Simulation summary

clean α-Al2O3(0001), surface Al atom (bonded to 3 O, and to N of the adsorbate; 0.1 Å above the adsorbate-free surface's top heavy atom) beside intact adsorbed NF3, θ = 0.73 nm⁻² by r2SCAN ΔSCF on r2SCAN+rVV10 geometries (remark: its lab check passed, but had no case like this; at best metastable, as a reacted form is lower) => Al 2p3/2 binding energy shift relative to the substrate peak 0.16 eV, initial-state component of the Al 2p3/2 binding energy shift with respect to the substrate line -0.26 eV, Al 2p3/2 XPS shift due to final-state effects, measured from the substrate's own peak 0.42 eV
pristine surface of amorphous InGaZnO4, Al atom (in CH3AlCl; bonded to C and Cl, and to 2 O of the surface) of reacted AlMe2Cl (split into CH3AlCl (on O) and CH3 (on O)), θ = 0.86 nm⁻² by r2SCAN ΔSCF on r2SCAN+rVV10 geometries (remark: not checked against measurements; one small patch, and a learned potential made the glass; other products may be lower) => chemical shift of the aluminum 2p3/2 binding energy relative to aluminum bound to 2 C and Cl in vapour-phase dimethylaluminium chloride -0.69 eV, initial-state part of the Al 2p3/2 shift (relative to Al bonded to 2 C and Cl in gaseous AlMe2Cl) 0.53 eV, final-state (screening) part of the Al 2p3/2 shift (relative to Al bonded to 2 C and Cl in gaseous AlMe2Cl) -1.22 eV
amorphous Si3N4 bearing 4.3 NH2 groups and 4.3 NH groups per square nanometer, Al atom (bonded to 3 C, and to N of the surface) of intact adsorbed AlMe3, θ = 0.86 nm⁻² by r2SCAN ΔSCF on r2SCAN+rVV10 geometries (remark: not checked against measurements; one small patch, and a learned potential made the glass; the surface is metastable, as it has a lower form) => ΔBE(Al 2p3/2) vs. Al bonded to 3 C in AlMe3(g) -3.06 eV, initial-state part of the Al 2p3/2 shift (relative to Al bonded to 3 C in gaseous AlMe3) -1.71 eV, final-state (screening) part of the Al 2p3/2 shift (relative to Al bonded to 3 C in gaseous AlMe3) -1.35 eV
clean (10-10) surface of AlN, surface Al atom (bonded to 3 N, and to O of the adsorbate; 0.1 Å above the adsorbate-free surface's top heavy atom) beside reacted iPrOH (split into C3H7O (on Al) and H (on N)), θ = 1.08 nm⁻² by PBEsol ΔSCF on r2SCAN+rVV10 geometries (remark: its lab check passed, but had no case like this; other products may be lower) => Al 2p3/2 binding energy shift relative to the substrate peak 0.32 eV